Formula & Case & Theory & Remark & ²⁹Si a$_{iso}$ [MHz] & ²⁹Si dipolar hyperfine coupling T (A∥ = a$_{iso}$ + 2T) [MHz] \\
\hline
zincblende SiC & P$_{\mathrm{Si}}$-V$_{\mathrm{Si}}$ complex, 3C polytype, charge 0, spin 3/2, about Cs symmetry, nucleus: Si with 4 C at 1.84 to 1.90 Å, 1.84 Å from the atom with the most spin & PBEsol on HSE06 geometries & the isotropic part lacks core polarization & 7.41 & -0.18 \\